Computed values

With HSE, we obtain for interstitial Nb in diamond cubic silicon (charge +2, spin 3/2, about Td symmetry, nucleus: Si with 4 Si at 2.35 to 2.36 Å, 6.1 Å from the atom with the most spin, mean of 24 alike) (remark: sensitive to the k-mesh; the isotropic part lacks core polarization) an isotropic ²⁹Si hyperfine coupling a of -1.48 MHz and an axial ²⁹Si hyperfine coupling b (A∥ = a + 2b) of -0.27 MHz.